RPBE//rev-vdW-DF2 run on elementary step Ni(CO)4* ⟶ Ni(CO)3* + CO* on NiSi2(111) (Si termination) precovered with 5.2 CH3/nm², 1.15 nm² cell (remark: any barrier to entering the layer is left out) finished: energy of the transition state relative to the gas-phase reactant = 1.88 eV
r²SCAN-D4//ωB97X-D3(BJ) run on the reactant complex of the gas-phase protolysis HfI4 + CH3SH → Hf(CH3S)I3 + HI, singlet (remark: not checked against measurements) finished: enthalpy at 298 K relative to the separated reactants = -51.3 kJ/mol
r²SCAN on HSE06 geometries run on ordered Hf0.5Zr0.5O2 (#7), zirconium-site aluminum paired with oxygen-site nitrogen, polar orthorhombic phase, Hf and Zr in alternate (001) planes, charge +3, spin 1/2, on the O site with 1 Hf and 2 Zr at a mean 2.11 Å, about C1 symmetry, nucleus: Al with 4 O at 1.79 to 1.90 Å, 1 N at 1.94 Å, 1 Hf at 2.92 Å and 1 Zr at 2.92 Å, part of the defect, 1.94 Å from the atom with the most spin (remark: the isotropic part lacks core polarization) finished: isotropic ²⁷Al hyperfine coupling a = 29.7 MHz, axial ²⁷Al hyperfine coupling b (A∥ = a + 2b) = 4.96 MHz
PBEsol ΔSCF on r²SCAN geometries run on 4H-silicon carbide, carbon-site fluorine paired with silicon-site germanium, 4H polytype, charge +3, on the C site with 4 Si at 1.88 to 1.90 Å and the Si site with 4 C at 1.89 to 1.90 Å, atom: F with 3 Si at 1.86 to 2.29 Å and 1 Ge at 2.36 Å, part of the defect (remark: such values missed their lab check, which had only other elements) finished: core-level F 1s binding-energy shift (relative to F on C's site at charge +1) = 0.75 eV
r²SCAN+rVV10 run on Si(100)-p(2×2) (clean, buckled dimers), gain peak (mostly the C-H stretch of CH2 bonded to C and N) in the infrared difference spectrum (after less before, reacting groups only, field normal to the surface, 20 cm-1 line width) of the step Hf(NEtMe)4 → Hf(NEtMe)3* + NEtMe*, 1.2 nm² cell (remark: not checked against measurements; the product may have lower forms) finished: infrared intensity gained (per cell, as that of one line of the same height) = 39 km/mol
r²SCAN on HSE06 geometries run on α-Al2O3 (R-3c), C on Al's site next to Mg on Al's site, charge -1, spin 1/2, about C1 symmetry, nucleus: Al with 6 O at 1.83 to 2.08 Å, 3.14 Å from the atom with the most spin finished: quadrupole coupling eQVzz/h of ²⁷Al = 4.32 MHz, net spin on the atom (in its Voronoi cell) = 0.006 electrons
PBE0-D3(BJ) on r²SCAN+rVV10 geometries run on non-crystalline silicon oxycarbide containing 9 atom % C but no H (simulation cell Si42C10O64), reaction Si-O + CH3OH → Si-OCH3 + H-O of one molecule with one Si-O bond, at one 1.67 Å bond picked for a low transition state, with the attacked Si bonded to 4 O, and the leaving O to 2 Si at an angle of 158° to the bond (remark: the glass is a bond-switching model) finished: calculated gap of the cell at Γ (before the molecule comes) = 6.71 eV, calculated gap of the cell at Γ (with the molecule beside it, before it reacts) = 6.27 eV, calculated gap of the cell at Γ (at the transition state) = 6.71 eV, calculated gap of the cell at Γ (in the product) = 6.80 eV
r²SCAN run on La- and P-codoped o-HfO2 (Pca2₁), La at 6.25% and P at 6.25% of the cation sublattice, stress-free, one quasi-random Hf28La2P2O64 cell, lowest unconstrained path found for polarization reversal in 32 formula units (remark: not checked against measurements; the polar phase is strongly distorted) finished: switching barrier = 24.3 meV per formula unit